First-principles data

Q: What does GFN1-xTB (tight binding) give for rhombohedral ordered WSe₀.₂₅S₁.₇₅ (space group R3m) (+1% biaxial strain in the (0001) plane, other dimensions held)?
A: The energy difference ΔE with respect to the unstrained lattice is 2.502 meV per atom and the ⟨σ_∥⟩ (tension positive) is 2.305 GPa.